Computed values

With AM05, we obtain for the (110) surface of Ti2WAl (Fm-3m) (11.1 Å film) an E_vac − E_F of 4.1 eV.